DFT results

crystal	symmetry	case	method	remark	energy of substitution [eV]
Bi2Sb2S3	No. 166	lead replacing antimony (Pb_Sb), 1 in 8	PET-OMAD-S+D3(BJ) (machine-learned potential)	-	0.37
Ge2SSe	P3m1	Bi substituting for Se, 1 in 9	vdW-DF-C09	doubtful: it includes the strain energy of another functional's geometry	1.50
MoP	P3m1	Pb substituting for Mo, 1 in 18	MACE-MPA-0 (machine-learned potential)	-	4.85
rhombohedral Bi2Se3	R-3m	Y substituting for Bi, 1 in 14	rev-vdW-DF2	doubtful: it includes the strain energy of another functional's geometry	-3.85
In2Ga2BAs5	No. 8	nitrogen replacing arsenic (N_As) (site 2 of 5), 1 in 15	r²SCAN	-	0.91
In5Ga2AsSb6	Cm	Al substituting for Ga (next to 1 As and 3 Sb), 1 in 6	HSE	doubtful: it includes the strain energy of another functional's geometry	-0.14
HfCu2Si2	I4/mmm	Pb substituting for Si, 1 in 10	HSE	-	2.60
Co2NiCuAl4	Pmm2	Ru substituting for Co (site 1 of 2), 1 in 8	HSE	-	-1.22